Within HSE06@PBE, the (11-20) surface of Y2SSe2 in P-6m2 (8.8 Å film) is found to have a theoretical direct gap Eg,dir of 1.877 eV.
tetragonal GeS₂ in P4₂/nmc, no. 137 was studied in DFT (LDA), where its theoretical direct gap Eg,dir equals 1.197 eV.
A nanosheet of rhombohedral ScSnSbTe₄ in R3m, no. 160 (1-layer) was studied in DFT (LDA), where its theoretical direct gap Eg,dir equals 0.610 eV.
the (100) orthorhombic In₂AlNAs₂ surface in Imm2, no. 44 (3.8 Å thin film) was studied in DFT-PBE, where its theoretical direct gap Eg,dir equals 0.728 eV.
Within DFT (LDA), trigonal BiTeI in P3m1, no. 156 is found to have a theoretical direct gap Eg,dir of 1.172 eV. Experimentally, BiTeI (P-3m1) has a band gap of 0.38 eV.
Within HSE06@PBE, tetragonal ordered Ba₀.₅Sr₀.₅F₂ in P4/nmm, no. 129 is found to have a theoretical direct gap Eg,dir of 8.868 eV.
Within DFT-PBEsol, a slab cut parallel to the (112̄0) plane of Ga₂NAs (approximately 7 Å thick, indexed in the ordered unit cell, with P on the outermost As sites) is found to have a theoretical direct gap Eg,dir of 0.654 eV.
A nanosheet of rhombohedral InSbSeTe₂ in R3m, no. 160 (1-layer) was studied in DFT-HSE06, where its theoretical direct gap Eg,dir equals 1.337 eV.